Compound	Space group	System	Functional	Result
monoclinic Mn₅Se₈	C2/m, no. 12	-	DFT (PBEsol)	mean first-shell distance at the Se site 2.433 Å
monoclinic PtNi₃GeSi₃	Pm, no. 6	at 2 GPa	DFT (PBEsol)	largest Ni–ligand distance in the first coordination shell 2.796 Å; relative volume change -1.094 %